DFT results

ordered Hf0.5Zr0.5O2 (Pc, #7), Sb_{Hf} defect, polar orthorhombic phase, alternating Hf/Zr (001) layers, charge state -1 by r²SCAN (remark: such values missed their lab check) => O 1s BE(defective) − BE(pristine), initial state only, 2-atom mean for the lower-valued of 2 kinds of site at 2.1 Å from the defect centre 0.01 eV, initial-state O 1s core-level binding energy shift relative to the pristine crystal for an atom 2.1 Å from the defect center (higher value of 2 inequivalent site types at that distance) 0.22 eV, initial-state chemical shift of the oxygen 1s binding energy for one atom 2.3 Å from the centre of the defect, referenced to the perfect lattice -0.30 eV, initial-state chemical shift of the oxygen 1s binding energy for one atom 2.4 Å from the centre of the defect, referenced to the perfect lattice -0.24 eV, initial-state ΔE_B(O 1s), defective minus perfect crystal, for a single atom 2.6 Å from the defect centre (lower signed value of 2 site types there) -0.57 eV, initial-state O 1s core-level binding energy shift relative to the pristine crystal for an atom 2.6 Å from the defect center (higher value of 2 inequivalent site types at that distance) -0.45 eV
ZnO, In_{Zn}-Mg_{Zn}, defect charge of +1 by r²SCAN (remark: such values missed their lab check) => initial-state chemical shift of the oxygen 1s binding energy for one atom 1.2 Å from the centre of the defect, referenced to the perfect lattice 0.70 eV, initial-state chemical shift of the oxygen 1s binding energy for one atom 2.0 Å from the centre of the defect, referenced to the perfect lattice 0.32 eV, average change in oxygen 1s binding energy from its perfect-crystal value for 2 atoms 2.7 Å from the defect center (initial-state approximation) 0.85 eV, average change in oxygen 1s binding energy from its perfect-crystal value for 2 atoms 3.1 Å from the defect center (initial-state approximation) 0.07 eV, initial-state chemical shift of the oxygen 1s binding energy for one atom 3.5 Å from the centre of the defect, referenced to the perfect lattice 0.86 eV, initial-state chemical shift of the oxygen 1s binding energy for one atom 4.5 Å from the centre of the defect, referenced to the perfect lattice 0.32 eV
alpha-quartz SiO2, C_{Si}-Na_{i}, defect charge of +1 by r²SCAN (remark: such values missed their lab check) => initial-state chemical shift of the oxygen 1s binding energy for one atom 1.2 Å from the centre of the defect, referenced to the perfect lattice 1.68 eV, initial-state chemical shift of the oxygen 1s binding energy for one atom 1.3 Å from the centre of the defect, referenced to the perfect lattice 1.69 eV, initial-state chemical shift of the oxygen 1s binding energy for one atom 2.2 Å from the centre of the defect, referenced to the perfect lattice 1.51 eV, initial-state chemical shift of the oxygen 1s binding energy for one atom 2.6 Å from the centre of the defect, referenced to the perfect lattice 1.49 eV, initial-state chemical shift of the silicon 2p binding energy for one atom 2.6 Å from the centre of the defect, referenced to the perfect lattice 1.34 eV, initial-state chemical shift of the silicon 2p binding energy for one atom 2.9 Å from the centre of the defect, referenced to the perfect lattice 1.14 eV
m-HfO2, Au_{i} defect, defect charge of +1 by r²SCAN (remark: such values missed their lab check) => initial-state chemical shift of the oxygen 1s binding energy for one atom 3.1 Å from the centre of the defect, referenced to the perfect lattice 0.33 eV, initial-state chemical shift of the oxygen 1s binding energy for one atom 3.2 Å from the centre of the defect, referenced to the perfect lattice 0.27 eV, initial-state chemical shift of the oxygen 1s binding energy for one atom 4.3 Å from the centre of the defect, referenced to the perfect lattice 0.37 eV, initial-state chemical shift of the oxygen 1s binding energy for one atom 4.5 Å from the centre of the defect, referenced to the perfect lattice 0.37 eV
monoclinic Ga2O3, S_{O}-V_{O}, net charge +2, at one O lattice position having 4 Ga atoms 1.87 to 2.07 Å away and another having 3 Ga atoms 1.84 to 1.94 Å away by r²SCAN (remark: such values missed their lab check) => O 1s binding energy shift from the defect-free crystal in the initial-state approximation, for one atom 3.5 Å from the defect centre (highest value of 3 site types at this distance) 1.05 eV, initial-state chemical shift of the oxygen 1s binding energy for one atom 4.1 Å from the centre of the defect, referenced to the perfect lattice 0.75 eV, initial-state chemical shift of the oxygen 1s binding energy for one atom 4.9 Å from the centre of the defect, referenced to the perfect lattice 1.28 eV
α-Al2O3, Si_{Al}-V_{Al}, defect charge of -2 by r²SCAN (remark: such values missed their lab check) => average change in oxygen 1s binding energy from its perfect-crystal value for 3 atoms 1.7 Å from the defect center (initial-state approximation) -0.84 eV, average change in oxygen 1s binding energy from its perfect-crystal value for 3 atoms 2.6 Å from the defect center (initial-state approximation) -0.86 eV, average change in oxygen 1s binding energy from its perfect-crystal value for 3 atoms 2.7 Å from the defect center (initial-state approximation) -1.02 eV, average change in oxygen 1s binding energy from its perfect-crystal value for 3 atoms 4.6 Å from the defect center (initial-state approximation) -0.41 eV, average change in oxygen 1s binding energy from its perfect-crystal value for 3 atoms 4.7 Å from the defect center (initial-state approximation) -1.87 eV
monoclinic ZrO2, C_{O}-N_{O}, net charge +1, at the O lattice position having 3 Zr atoms 2.05 to 2.16 Å away by r²SCAN (remark: such values missed their lab check) => initial-state chemical shift of the oxygen 1s binding energy for one atom 3.4 Å from the centre of the defect, referenced to the perfect lattice 0.50 eV, initial-state chemical shift of the oxygen 1s binding energy for one atom 3.5 Å from the centre of the defect, referenced to the perfect lattice 0.17 eV, initial-state chemical shift of the oxygen 1s binding energy for one atom 3.6 Å from the centre of the defect, referenced to the perfect lattice 0.26 eV, initial-state chemical shift of the oxygen 1s binding energy for one atom 4.0 Å from the centre of the defect, referenced to the perfect lattice 0.34 eV, initial-state chemical shift of the oxygen 1s binding energy for one atom 4.4 Å from the centre of the defect, referenced to the perfect lattice 0.34 eV
A-La2O3, N_{O}-V_{O}, defect charge +1, 4-fold O site (O–La 2.37–2.45 Å) and 6-fold O site (O–La 2.73 Å) by r²SCAN (remark: such values missed their lab check) => average change in oxygen 1s binding energy from its perfect-crystal value for 2 atoms 3.0 Å from the defect center (initial-state approximation) 0.19 eV, average change in oxygen 1s binding energy from its perfect-crystal value for 2 atoms 3.2 Å from the defect center (initial-state approximation) 0.15 eV, average change in oxygen 1s binding energy from its perfect-crystal value for 2 atoms 3.3 Å from the defect center (initial-state approximation) 0.06 eV, initial-state chemical shift of the oxygen 1s binding energy for one atom 4.0 Å from the centre of the defect, referenced to the perfect lattice 0.20 eV, average change in oxygen 1s binding energy from its perfect-crystal value for 2 atoms 4.3 Å from the defect center (initial-state approximation) 0.21 eV, initial-state chemical shift of the oxygen 1s binding energy for one atom 5.6 Å from the centre of the defect, referenced to the perfect lattice 0.24 eV
tetragonal SrTiO3 (I4/mcm, #140), Mg_{Ti} defect, defect charge of -2 by r²SCAN (remark: such values missed their lab check) => average change in oxygen 1s binding energy from its perfect-crystal value for 6 atoms 2.0 Å from the defect center (initial-state approximation) -0.34 eV
InGaZnO4 (P2/m), Al on Ga's site next to Mg on Zn's site, Ga and Zn ordered in rows, charge 0 by r²SCAN (remark: such values missed their lab check) => initial-state chemical shift of the oxygen 1s binding energy for one atom 3.3 Å from the centre of the defect, referenced to the perfect lattice -0.23 eV, initial-state chemical shift of the oxygen 1s binding energy for one atom 3.5 Å from the centre of the defect, referenced to the perfect lattice -0.23 eV
bixbyite In2O3 (Ia-3, #206), Cl_{O} defect, defect charge of +1 by r²SCAN (remark: such values missed their lab check) => initial-state chemical shift of the oxygen 1s binding energy for one atom 2.7 Å from the centre of the defect, referenced to the perfect lattice 0.24 eV, initial-state chemical shift of the oxygen 1s binding energy for one atom 2.8 Å from the centre of the defect, referenced to the perfect lattice 0.47 eV, initial-state chemical shift of the oxygen 1s binding energy for one atom 2.9 Å from the centre of the defect, referenced to the perfect lattice 0.49 eV, average change in oxygen 1s binding energy from its perfect-crystal value for 2 atoms 3.0 Å from the defect center (initial-state approximation) 0.53 eV, initial-state ΔE_B(O 1s), defective minus perfect crystal, for a single atom 3.1 Å from the defect centre (lower signed value of 2 site types there) 0.31 eV, initial-state O 1s core-level binding energy shift relative to the pristine crystal for an atom 3.1 Å from the defect center (higher value of 2 inequivalent site types at that distance) 0.40 eV